First-principles data

PBEsol gives Sn7C (space group #38) a volume of 29.2 Å³/atom. PBE predicts that VTiGeSi3 (space group #5) (+1.6% uniaxial strain along [001]) has a density of states within about 0.2 eV of the Fermi level of 0.351 states/eV per atom, an energy relative to the unstrained cell of 3.456 meV/atom and a uniaxial stress, positive in tension of 4.928 GPa.